Simulation summary

When Ca₄CoCuAg₂N₂ (I4/mmm) is calculated with GGA-PBEsol, the lowest optical phonon frequency at Γ (imaginary shown as negative) is 39.77 1/cm.
We ran r²SCAN on Cu2InGaSeTe3 (P1) (at 6 GPa) and found that its cell volume per atom is 25 Å³ per atom.
When Sr₄Pt (P2/m) is calculated with HSE, the cell volume per atom is 47 Å³ per atom.
We ran SOGGA on Ba₃Se₂Te (P-3m1) (remark: without LO-TO splitting) and found that its highest optical phonon frequency at Γ is 148 1/cm.
We ran MACE-MPA-0 (machine-learned potential) on HfSnSi2CGe3 (Cm) and found that its cell volume per atom is 20 Å³ per atom.
We ran HSE on Zn2Ga2O5 (R3m) (+3% biaxial strain in the (10-10) plane) and found that its cell volume per atom is 11 Å³ per atom.
We ran GGA-PBEsol on BeZnGe₂N₄ (I-4) (external pressure of 4.5 GPa) and found that its static εr is 10.
We ran GGA-PBEsol on δ-gallium oxide and found that its calculated band gap is 2.5 eV. When Ga2O3 (β, C2/m) is measured, the band gap is 4.85 eV (approximate).
We ran r2SCAN-L on Zr₃NbAg₂ (P4/mmm) and found that its DOS near EF (about ±0.2 eV) is 1.164 states/eV per atom.
When orthorhombic CaZrO3 (Pnma) is calculated with evGW@r2SCAN, the calculated minimum vertical band gap is 6.454 eV.
We ran r²SCAN on Au₂CuSn (R3m) (-0.5% biaxial strain parallel to (10-10)) and found that its DOS near EF (about ±0.2 eV) is 0.324 states/eV per atom, its mean Fermi velocity ⟨vF⟩ is 10.34 10⁵ m/s, its strain energy is 0.356 meV atom⁻¹ and its avg. in-plane stress (+ = tension) is -0.406 GPa.
When Ti₂SeO (P-62m) is calculated with vdW-DF-cx (remark: doubtful: it includes the strain energy of another functional's geometry), the alloy formation enthalpy from the P-6m2 parent compounds TiO and TiSe is 468.0 meV atom⁻¹.
We ran r²SCAN on K₄OI₂ (I4/mmm) and found that its lowest optical phonon frequency at Γ (imaginary shown as negative) is 43.37 1/cm.
We ran HSE on CsAuTe (Cmcm) and found that its calculated band gap is 2.5 eV.
When NaZnCdAlSe₃S (P1) is calculated with r²SCAN, the mass per unit volume is 4.122 g/cm3, the ⟨dNN⟩ is 2.412 Å, the a is 6.103 Å, the unit-cell parameter b is 6.115 Å, the c is 6.841 Å and the mean nearest-neighbour (NN) distance of cadmium for a coordination number of 4 is 2.654 Å.
When ScTi2Al4 (I4/mmm) is calculated with GGA-PBEsol, the cell volume per atom is 17 Å³ per atom.